Calculated properties

Within r²SCAN+rVV10, Ga$_{2}$PSe [No. 84] is found to have a mean atomic volume of 23.9 Å^3/atom.